When a 5-atom Sb cluster on the bare InP(110) surface (unreacted adsorbed state) is calculated with rev-vdW-DF2 (remark: the same calculation in r2SCAN+rVV10 missed its lab check; the flat form isn't level), the energy of the heaped or upright form less the flat-lying form is -0.11 eV.

We ran GGA-PBEsol on a 2-atom Fe cluster on bare RuO2(110) (unreacted with the surface) (remark: the same calculation in r2SCAN+rVV10 missed its lab check; the slab's magnetism may be an artefact) and found that its energy of the heaped or upright form less the flat-lying form is 2.38 eV.

We ran rev-vdW-DF2 on cluster of 3 Bi atoms on freestanding single-layer MoS2 with one S vacancy per 16 top-layer S sites (unreacted adsorbed state) (remark: the same calculation in r2SCAN+rVV10 missed its lab check; the flat form isn't level) and found that its energy of the heaped or upright form less the flat-lying form is -0.24 eV.

We ran r2SCAN+rVV10 on Ru_2 cluster on monolayer MoTe2 (unreacted adsorbed state) (remark: this method missed its lab check; rests on an intact structure that is metastable against reacting with the surface; the flat form isn't level) and found that its energy of the heaped or upright form less the flat-lying form is 0.56 eV.

When a 4-atom In cluster on Pt(111) (unreacted with the surface) is calculated with r2SCAN+rVV10 (remark: this method missed its lab check; the program warned about an electronic state), the energy of the heaped or upright form less the flat-lying form is 1.44 eV.

We ran rev-vdW-DF2 on a 6-atom Fe cluster on the bare MgO(100) surface (unreacted adsorbed state) (remark: the same calculation in r2SCAN+rVV10 missed its lab check; the flat form isn't level) and found that its energy of the heaped or upright form less the flat-lying form is -1.88 eV.

When Sb_4/Ge(100)-p(2×2), clean, asymmetric dimers (unreacted adsorbed state) is calculated with r2SCAN+rVV10 (remark: this method missed its lab check), the energy of the heaped or upright form less the flat-lying form is 0.34 eV.

We ran rev-vdW-DF2 on Bi5 adsorbed on single-layer 1T-PtSe2 (unreacted adsorbed state) (remark: the same calculation in r2SCAN+rVV10 missed its lab check) and found that its energy of the heaped or upright form less the flat-lying form is -0.90 eV.

We ran rev-vdW-DF2 on Au_3 on OH-covered monoclinic HfO2(-111) (terminal OH: 2.3 nm⁻², bridging OH: 2.3 nm⁻²) (unreacted adsorbed state) (remark: the same calculation in r2SCAN+rVV10 missed its lab check) and found that its energy of the heaped or upright form less the flat-lying form is 0.57 eV.

When Mg_6 on α-cristobalite SiO2(101) with 4.9 F/nm² (unreacted adsorbed state) is calculated with GGA-PBEsol (remark: the same calculation in r2SCAN+rVV10 missed its lab check; the flat form isn't level), the energy of the heaped or upright form less the flat-lying form is -0.73 eV.

When a 3-atom Fe cluster on bare Si(100), with buckled dimers (p(2×2)) (unreacted with the surface) is calculated with rev-vdW-DF2 (remark: the same calculation in r2SCAN+rVV10 missed its lab check; may include a change of the surface itself; an atom lies within the surface; the two forms lie at unlike depths, so it's no preference of shape; rests on an intact structure that is metastable against reacting with the surface; the flat form isn't level), the energy of the heaped or upright form less the flat-lying form is 0.60 eV.

When Pd_4 cluster on monolayer MoSe2 (unreacted adsorbed state) is calculated with r2SCAN+rVV10 (remark: this method missed its lab check), the energy of the heaped or upright form less the flat-lying form is -0.09 eV.

We ran RPBE on Sb_5 cluster on TiN(111) with F at 100% of the next-layer N sites (unreacted adsorbed state) (remark: the same calculation in r2SCAN+rVV10 missed its lab check; an idealized termination) and found that its energy of the heaped or upright form less the flat-lying form is -0.94 eV.

When a 3-atom Pt cluster on bare TiC(100) (unreacted with the surface) is calculated with RPBE (remark: the same calculation in r2SCAN+rVV10 missed its lab check), the energy of the heaped or upright form less the flat-lying form is 0.69 eV.

We ran rev-vdW-DF2 on Sn_4 supported on β-Si3N4 (10-10) with 4.5 NH2 per nm² and 4.5 NH per nm² (unreacted adsorbed state) (remark: the same calculation in r2SCAN+rVV10 missed its lab check; may include a change of the surface itself; the flat form isn't level) and found that its energy of the heaped or upright form less the flat-lying form is -0.16 eV.

When a 4-atom Mn cluster on bare θ-TaN(0001), ending in Ta (unreacted with the surface) is calculated with RPBE (remark: the same calculation in r2SCAN+rVV10 missed its lab check), the energy of the heaped or upright form less the flat-lying form is 1.31 eV.

When a 5-atom Bi cluster on bare rutile TiO2(110) (unreacted with the surface) is calculated with rev-vdW-DF2 (remark: the same calculation in r2SCAN+rVV10 missed its lab check; depends on the slab's thickness), the energy of the heaped or upright form less the flat-lying form is -1.07 eV.